trigonal SnNbSe4 (tin niobium selenide) (P312, trigonal) was studied in r2SCAN+rVV10, where its atomic volume equals 25.5 Å³/atom. Within DFT (r2SCAN), monoclinic Nb3N4 (niobium nitride) (C2/m, monoclinic) (treated as non-magnetic) is found to have an atomic volume of 10.9 Å³/atom. monoclinic Hg2MnF6 (mercury manganese fluoride) (C2/c, monoclinic) was studied in r2SCAN+U+rVV10, where its atomic volume equals 14.0 Å³/atom. orthorhombic SnMoO5 (tin molybdenum oxide) (Pbcn, orthorhombic) was studied in r2SCAN+rVV10, where its atomic volume equals 12.1 Å³/atom.